Calculated properties

amorphous SiO2 with 4.1 OH per nm², band of the bend of OH bonded to Si (mixed with the rock of CH3 bonded to N; 2 modes per cell) at the reacting site after the step O-H* + O-Hf(C5H5)(NMe2)2* → (O)2Hf(C5H5)(NMe2)* + HNMe2 (earlier: HfCp(NMe2)3 binds at O-H and loses NMe2 as HNMe2), 1.5 nm² cell by rev-vdW-DF2 (remark: such values missed their lab check in r2SCAN+rVV10; one small patch, and a learned potential made the glass; the product may have lower forms) => ω_harm (intensity-weighted mean) 1122 cm^-1
monoclinic HfO2 (P2_1/c, No. 14), (Si_Hf–Ta_Hf) defect complex, charge +1, C1 symmetry, local vibrational mode: the highest of 2, mainly a stretch of O-Si by DFT-r2SCAN (remark: its lab check passed, but had no case like this) => harmonic wavenumber ν̃ 947 cm^-1, ω_harm (defect ²⁸Si → ³⁰Si) 942 cm^-1, harmonic vibrational frequency with ¹⁸O substituted for ¹⁶O at an O site 1.64 Å from the defect Si atom 909 cm^-1
β-Si3N4(0001) with 6.0 NH2/nm² and 6.0 NH/nm², band of the twist of NH2 bonded to Hf and Si (mixed with the rock of NH2 bonded to Hf and Si; 2 modes per cell) at the reacting site after the step N-H* + Hf(OMe)4 → N-Hf(OMe)3* + MeOH, lateral cell size 1.5 nm² by r2SCAN+rVV10 (remark: such values missed their lab check in r2SCAN+rVV10; the product may have lower forms) => ω_harm (intensity-weighted mean) 948 cm^-1, harmonic vibrational frequency upon H-to-D isotopic substitution 738 cm^-1
otherwise H-covered Si(110), band of the bend of SiH bonded to Ge (mixed with the bend of H bonded to two Si; one mode per cell) at the reacting site after the step SiH2Cl* → SiH* + HCl(g) (at two bonded surface atoms (Ge-SiH2Cl and Ge-H)), 1.3 nm² cell by rev-vdW-DF2 (remark: the product may have lower forms) => band position (harmonic approximation) 597 cm^-1
α-Al2O3 (R-3c), C on O's site, charge +3, C1 symmetry, local vibrational mode: the highest of 2 by HSE06 at r2SCAN's lattice (remark: its lab check passed, but had no case like this) => harmonic wavenumber ν̃ 1092 cm^-1
4H-SiC (P6_3mc, No. 186), (N_i–N_i) defect complex, 4H polytype, charge -2, Cs symmetry, local vibrational mode: the 2nd highest of 6 found about its light atoms, mainly a stretch of C-N by PBEsol at r2SCAN's lattice (remark: further local modes may be missing) => harmonic wavenumber ν̃ 1146 cm^-1
(2×1)-reconstructed Ge(100) surface with each dimer capped by one OH and one H and all OH on the same side of the row, band of the skeletal bend at Mo bonded to Cl and three O (the higher in wavenumber of 2 such; one mode per cell) at the reacting site after the step O-H* + MoO2Cl2 → O-MoO2Cl* + HCl, lateral cell size 1.3 nm² by r2SCAN+rVV10 (remark: the product may have lower forms) => band position (harmonic approximation) 364 cm^-1, harmonic vibrational frequency upon H-to-D isotopic substitution 363 cm^-1